First-principles data

DFT-HSE06 predicts that a Hg atom occupying an Al lattice site in sapphire (Al2O3) (charge +1, spin 1, about C3 symmetry, nucleus: Al with 6 O at 1.84 to 1.98 Å, 3.27 Å from the atom with the most spin, mean of 3 alike) (remark: the isotropic part lacks core polarization) has an isotropic hyperfine parameter a for ²⁷Al of -3.41 MHz and a ²⁷Al anisotropic hyperfine constant b (A∥ = a + 2b) of 0.35 MHz.

DFT-HSE06 gives Ge on Al's site next to S on N's site in wurtzite AlN (P63mc) (charge -1, spin 1/2, about Cs symmetry, nucleus: Al with 4 N at 1.89 to 1.92 Å and 1 Ge at 2.58 Å, 2.58 Å from the atom with the most spin, mean of 2 alike) (remark: the isotropic part lacks core polarization) an isotropic hyperfine parameter a for ²⁷Al of 3.04 MHz and a ²⁷Al anisotropic hyperfine constant b (A∥ = a + 2b) of 5.75 MHz.